Nb2CN (Imm2) / GGA-PBEsol (remark: doubtful: it includes the strain energy of another functional's geometry) / E_f: -0.9 eV atom⁻¹
CdHg3I8 (Pmm2) / MACE-MPA-0+D3(BJ) (machine-learned potential) / E_f: -0.7 eV atom⁻¹
NbSnS4 (C2/m), sheet, 1 layer / optB88-vdW (remark: doubtful: it includes the strain energy of another functional's geometry) / E_f: -0.7 eV atom⁻¹
L12 ScPd3 (Pm-3m) / GGA-PBEsol / E_f: -0.9 eV atom⁻¹
TaNbS4 (P2/m) / PET-MAD-S 1.6 (machine-learned potential) (remark: doubtful: it includes the strain energy of another functional's geometry) / E_f: -1.2 eV atom⁻¹
Al2SbAs (P-4m2) / PET-OMat-S (machine-learned potential) / E_f: -0.3 eV atom⁻¹
Al2NP (R3m) / PET-OMAD-S (machine-learned potential) / E_f: -0.7 eV atom⁻¹
Ga5PAs4 (R3m) / PET-MAD-S 1.6 (machine-learned potential) / E_f: -0.5 eV atom⁻¹
Sc2GaN3 (P-3m1) / PW91 (remark: doubtful: it includes the strain energy of another functional's geometry) / E_f: -1.5 eV atom⁻¹
ZrSnSe4 (P2/m) / LDA / E_f: -0.8 eV atom⁻¹
Pd2GeSi (Pmn2_1) / vdW-DF-cx (remark: doubtful: it includes the strain energy of another functional's geometry) / E_f: -0.5 eV atom⁻¹
In5GaP6 (Pm) / WC (remark: doubtful: it includes the strain energy of another functional's geometry) / E_f: -0.2 eV atom⁻¹
Al6As3Sb2P (Cm) / GGA-PBE (remark: doubtful: it includes the strain energy of another functional's geometry) / E_f: -0.4 eV atom⁻¹
KHg2 (Imma) / BLYP (remark: doubtful: it includes the strain energy of another functional's geometry) / E_f: -0.2 eV atom⁻¹; vs experiment: formation enthalpy -20 kcal/mol, or -0.289 eV/atom (298 K)
khatyrkite (Al2Cu) / PW91 (remark: doubtful: it includes the strain energy of another functional's geometry) / E_f: -0.1 eV atom⁻¹; vs experiment: formation enthalpy -40.2 kJ/mol, or -0.139 eV/atom (θ)
In5GaAl2As8 (Pm) / GGA-PBEsol / E_f: -0.2 eV atom⁻¹